r²SCAN gives Tb3Zn11 intermetallic (Immm) a hyperbolic bandwidth of 0.00 eV and an average interband ε₂ between 800 and 2500 nm of 40. r2SCAN+U predicts that Fe10O9F11 (Pm) has an electron effective mass at 4° from the c axis of 48 m_0. r²SCAN gives ullmannite-type BiIrSe a CBM effective mass of 0.36 m_0. r2SCAN+rVV10 gives C15H13F (Cc) a CBM effective mass of 2.80 m_0.